First-principles data

With HSE06, we obtain for Sc4InAlN6 (Amm2) an a of 4.477 angstrom, a b of 4.469 angstrom, a unit-cell edge length c of 13.29 angstrom, a density ρ of 5.065 g/cc and a ⟨d_NN⟩ of 2.151 angstrom.
With HSE06, we obtain for SrPtAl2 (R3m) a calculated energy gap of 0.00 eV.
With r2SCAN, we obtain for Cs3AgF6 (P-1) (at 4 GPa) (remark: doubtful: the cells may be in different spin or electronic states, so their differences needn't come from the stated change) a frequency of the lowest Γ-point optical mode (negative values denote imaginary frequencies) of 55.88 cm^-1.
With r2SCAN, we obtain for CuZn2GaTe4 (I-42m) (ε_biax = +1.6% in the (100) plane, all other strains zero) (remark: without LO-TO splitting) a maximum zone-center phonon frequency (no LO-TO splitting) of 192 cm^-1.
Calculations on Cs2Sn2PSb (P3m1) with PBEsol yield a cell volume per atom of 36.3 A^3/atom.
With MS-B86bl, we obtain for Au2C (P6_3/mmc) a calculated energy gap of 0.00 eV.
Calculations on KNaBa2Br6 (R3) with optPBE-vdW yield a cell volume per atom of 39.9 A^3/atom.
With DD-RSH-CAM, we obtain for calcium hafnate (R-3) a calculated smallest valence-to-conduction band gap at the same k-point of 8.198 eV.
Calculations on CsZnInBr6 (P312) with mTASK (remark: doubtful) yield a hole effective mass m_h* harmonically averaged over directions of 2.501 m0.
With PBEsol, we obtain for Sc2RuPt (P4/mmm) ((100)-plane biaxial strain: +3%) (remark: doubtful) an electronic density of states near the Fermi level (within about 0.2 eV) of 0.250 states/eV per atom and a mean Fermi speed of 4.970 10⁵ m/s.
With PBEsol, we obtain for BeHgZn2Te4 (P-4m2) a cell volume per atom of 27.9 A^3/atom.
With PBEsol, we obtain for Zn2Sc2Zr (I4/mmm) (remark: doubtful) an electron-phonon interaction constant lambda of 0.544.